Computed values

Within RPBE, Mg_Co at the prismatic ⟨a⟩ edge dislocation in hexagonal Co in P63/mmc (slip vector 1/3⟨11-20⟩, slip plane (1-100), dislocation line parallel to [0001], linear defect density 1 per 8.2 Å) is found to have a bulk value of the shortest Mg bond length of 2.58 Å, a Löwdin charge of Mg in the bulk of 1.02 e and a Hirshfeld moment on the Mg atom in the bulk crystal of 0.08 μ_B.